Simulation summary

crystal  space group  case  functional  remark  result
copper(I) sulfide  No. 96  Cu self-interstitial (Cuᵢ), in the growth that favours it most  r2SCAN with HSE06 band edges  -  defect formation energy ΔH_D,q (q = +1, E_F = E_V) 0.18 eV; defect formation energy ΔH_D,q (q = 0, E_F = E_V) 1.89 eV; defect formation energy ΔH_D,q (q = -1, E_F = E_V) 3.62 eV
ordered Hf₀.₅Zr₀.₅O₂  No. 7  vacancy-H pair (Va_Hf–Hᵢ), an ordered alloy  HSE06  the host may rearrange around v_Hf–H_i(+2); a lower state of v_Hf–H_i(+2) may be missing; v_Hf(0) can rearrange into a lower defect; the host may rearrange around v_Hf(0); v_Hf can rearrange into a lower defect  complex binding energy (Fermi level at the host's own trapped hole's level, energy cost of separating the pair) 1.60 eV
3R-copper aluminum oxide  -  Mg atom occupying an Al lattice site (Mg_Al), in the growth that favours it most  r2SCAN with HSE06 band edges  further charges may be stable  defect formation energy ΔH_D,q (q = -1, E_F = E_V) 1.25 eV
zinc hexafluorostannate  No. 148  F self-interstitial (Fᵢ)  r2SCAN with HSE06 band edges  -  zero-phonon line for electron capture in charge state 0 3.97 eV; relaxation energy E_rel (electron capture, initial charge 0) 2.62 eV; mean phonon energy E_ph for capture of an electron by the 0 charge state 51 meV; classical barrier for electron capture by multiphonon emission at a center of charge 0 0.17 eV; E_em (radiative e⁻ capture, initial charge 0) 1.35 eV; photoluminescence linewidth at room temperature for recombination of a conduction-band electron with the defect in charge state 0 0.99 eV
B2 Ce3 N4  No. 71  (0 1 1) facet, outermost layer a half-occupied layer of Ce, subsurface N  r2SCAN  -  outward displacement of the outermost Ce atoms relative to the slab centre -0.09 angstrom
Al2 P4 Sr3  No. 15  P-on-Al antisite defect (P_Al)  r2SCAN with HSE06 band edges  further charges may be stable  zero-phonon line for electron capture in charge state +2 1.15 eV; relaxation energy E_rel (electron capture, initial charge +2) 0.48 eV; mean phonon energy E_ph for capture of an electron by the +2 charge state 26 meV; Huang–Rhys factor S (lower bound, electron capture, q = +2) 18.6; classical barrier for electron capture by multiphonon emission at a center of charge +2 0.24 eV; E_em (radiative e⁻ capture, initial charge +2) 0.67 eV
In1 Sn1 Zr6  No. 187  (10-10) facet, outermost layer ZrSn, subsurface 2 Zr and, on the other side, outermost layer ZrIn, subsurface 2 Zr  r2SCAN  -  mean specific surface energy 1.60 J m-2; average isotropic surface stress (positive = tensile) 2.3 N/m
Pt5SnP  P4/mmm  (100) surface, ending in half a plane of Pt2Sn over Pt3P  r2SCAN  -  mean in-plane tensile surface stress 1.7 N/m
zinc selenide  -  (1 0 0) facet, outermost layer a half-occupied layer of Zn, subsurface Se  r2SCAN  -  outward displacement of the outermost Zn atoms relative to the slab centre -1.20 angstrom
ZrP2S8  P-4n2  (001) surface, ending in S over half a plane of S, P and S, from the bulk band edges  r2SCAN+rVV10  -  electron affinity 4.69 eV
NiAu2F8  C2  -  r2SCAN+U+rVV10  -  E_exfol 21.4 meV/Å²; energy per atom required to isolate a layer from the bulk 58 meV/atom; ionization potential (IP) of the isolated layer 8.46 eV
beta-indium sulfide  -  In/S site exchange, charge: 0  r2SCAN  ends as another defect, in which an exchanged atom lies far from the site that it was given  E_f (close antisite pair) 3.55 eV